Simulation summary

| compound | symmetry | system | theory | result |
|---|---|---|---|---|
| Sr2ZrPt3Sb4 | P-4m2 | - | AM05 | formation enthalpy -0.77 eV atom⁻¹ |
| In6P4AsSb | P3m1 | biaxially strained by -3% in the (0001) plane | DFT-r2SCAN | length of lattice vector a 4.135 Å; c lattice constant 21.46 Å; mass per unit volume 5.276 g/cm3; ⟨d_NN⟩ 2.568 Å; shortest In–neighbor distance in the first coordination shell 2.543 Å; longest In–neighbour distance in the first coordination sphere 2.818 Å |